ferroelectric orthorhombic hafnium dioxide by r2SCAN => conduction-band effective mass 1.98 mₑ
ordered GaTe0.25Se0.75 (P6_3mc, #186) by r2SCAN+D4 => conduction-band effective mass 0.12 mₑ
Nb3VS10 (Pm) by AK13 (remark: doubtful) => conduction-band effective mass 0.67 mₑ
LiCuAlGaSe4 (Ama2, #40) by PBEsol => conduction-band effective mass 0.11 mₑ
C13H6F3I2N (P212121) by LDA => conduction-band effective mass 4.12 mₑ
ordered In0.4Al0.6As0.8Sb0.2 (Imm2, #44) by r2SCAN => conduction-band effective mass 0.09 mₑ
Fr2AsOF5 (I4mm), at 6 GPa by r2SCAN => conduction-band effective mass 0.69 mₑ
C2H6O2S (Cmcm, #63) by optB88-vdW => conduction-band effective mass 0.66 mₑ
manganese(II) hexafluorotitanate (MnTiF6) (Fm-3m, #225) by LDA (remark: doubtful) => conduction-band effective mass 2.21 mₑ
C8H6N2O2S4 (P-1, #2), under an applied pressure of 3 GPa by HSE06+D3 => conduction-band effective mass 0.71 mₑ
NOClF4 (I4cm, #108), under an applied pressure of 1 GPa by AK13 (remark: doubtful) => conduction-band effective mass 3.08 mₑ
ordered Rb0.4Na0.6Br (C2/m, #12), under uniaxial strain of +0.5% in the [001] direction by PBEsol => conduction-band effective mass 0.34 mₑ
Sr3Sc2O6 (I4/mmm, #139), +4.5% shear, axes [100] and [001] by optB88-vdW => conduction-band effective mass 1.37 mₑ
KYS2 (R-3m, #166), in the KLaS2 lattice by HSE06 => conduction-band effective mass 0.67 mₑ
C34H54Te2 (P-1) by rVV10 (remark: doubtful: the cell isn't fully relaxed) => conduction-band effective mass 1.52 mₑ
Li2Ba2AsBi (P-6m2), on the lattice of Li2Ba2SbBi by mBJ => conduction-band effective mass 0.44 mₑ